{"formula": "C5H5AlBr3N", "sg": "P21/c, No. 14", "xc": "r²SCAN+rVV10", "energy separation between the two highest valence bands [eV]": 0.00}
{"formula": "Ga3Cu12Ge", "sg": "P4/mmm, No. 123", "xc": "DFT (r2SCAN)", "volume-normalised absorption cross-section of a small spherical particle in water over 400–700 nm [μm²/μm³]": 25, "volume-normalised absorption cross-section of a small spherical particle in water over 700–1350 nm [μm²/μm³]": 2.2}
{"formula": "Au3PtSr2Ge4", "sg": "P-4m2, No. 115", "xc": "DFT (r2SCAN)", "ΔHf [eV atom⁻¹]": -0.6}
{"formula": "Nb2SnC MAX phase", "sg": "P63/mmc", "xc": "DFT (r2SCAN)", "mean Bader effective charge QB of Nb [e]": 1.28, "mean Bader effective charge QB of Sn [e]": -0.67, "mean Bader effective charge QB of C [e]": -1.89}